First-principles data

hybrid DFT (HSE06) run on theta-Al2O3 (C2/m), F on O's site next to a vacancy of O, charge 0, spin 1/2, on the O site with 3 Al at a mean 1.83 Å and the O site with 3 Al at a mean 1.79 Å, about C1 symmetry, nucleus: Al with 3 O at 1.78 to 1.84 Å and 1 Al at 2.46 Å, 2.46 Å from the atom with the most spin (remark: the isotropic part lacks core polarization) finished: smallest-magnitude principal value of the ²⁷Al hyperfine tensor = 252 MHz, intermediate-magnitude principal value of the ²⁷Al hyperfine tensor = 261 MHz, largest-magnitude principal value of the ²⁷Al hyperfine tensor = 315 MHz
hybrid DFT (HSE06) run on aluminum nitride, pair made of substitutional Ti on the Al site and substitutional Ge on the Al site, charge +1, spin 1/2, about Cs symmetry, nucleus: Al with 4 N at 1.88 to 1.91 Å, 3.02 Å from the atom with the most spin (remark: the isotropic part lacks core polarization) finished: smallest-magnitude principal value of the ²⁷Al hyperfine tensor = 19.8 MHz, intermediate-magnitude principal value of the ²⁷Al hyperfine tensor = 20.4 MHz, largest-magnitude principal value of the ²⁷Al hyperfine tensor = 22.9 MHz